Calculations on the elementary step CH₃N(C)CH₂C* → CH₃NC* + CH₂C* on CoAl(110) with mixed Al/Co termination with RPBE//rev-vdW-DF2 (remark: not checked against measurements) yield a reaction energy with each species adsorbed separately of -0.11 eV.

With optB88-vdW//rev-vdW-DF2, we obtain for the reaction CH3C(CH)OH* → CH2C(CH)OH* + H* on Ru(0001) (remark: not checked against measurements) a reaction energy with each species adsorbed separately of -0.06 eV.

With rev-vdW-DF2, we obtain for the reaction W((CH3)3CN)2(N(CH3)2)2* → W(CH3C(CH2)(CH3)N)((CH3)3CN)(N(CH3)2)2* + H* on W(110) (remark: this method puts whole depositions too far uphill) a reaction energy with each species adsorbed separately of -0.68 eV.

Calculations on the reaction N-H* + SiMe3(NHSiMe3) → N-SiMe3* + SiMe3(NH2) (SiMe3(NHSiMe3) = hexamethyldisilazane) on amorphous Si₃N₄ film surface with NH₂ and NH site densities of 4.3 and 4.3 nm⁻², respectively (1.16 nm² cell) with rev-vdW-DF2//r2SCAN+rVV10 (remark: not checked against measurements; its edge-sharing tetrahedra may be unusually reactive; one patch of a glass that a learned potential made; the slab has a lower form) yield a ΔE_rxn (separated reactants → adsorbed products) of -0.94 eV, a reaction energy including product desorption, relative to the separated reactants of -0.19 eV and a desorption energy E_des of the gas-phase product of 0.75 eV.

Calculations on cleavage of the Hf–HN(CH₃)₂ bond in adsorbed Hf(HN(CH₃)₂)(NH), yielding Hf(NH)* + HN(CH₃)₂*, on Hf/N-terminated HfN(100) with RPBE//rev-vdW-DF2 (remark: this method puts whole depositions too far uphill; the program warned about an electronic state) yield a reaction energy with each species adsorbed separately of 0.44 eV.

With rev-vdW-DF2, we obtain for the reaction MoH2(Cp)* → MoH(Cp)* + H* on Si-terminated hexagonal MoSi2(10-11) (remark: this method puts whole depositions too far uphill) a reaction energy with each species adsorbed separately of -0.19 eV.

With RPBE//rev-vdW-DF2, we obtain for the reaction Mo(acac)* + O* → Mo* + CH3C(O)2CHC(CH3)O* on Mo(110) (acac: acetylacetonate) (remark: this method puts whole depositions too far uphill) a reaction energy with each species adsorbed separately of 1.37 eV.

With rev-vdW-DF2, we obtain for the reaction Al(N(CH3)2)3Cl* → Al(N(CH3)2)3* + Cl* on Al/Ir-terminated IrAl(110) (remark: this method puts whole depositions too far uphill) a reaction energy with each species adsorbed separately of -0.12 eV.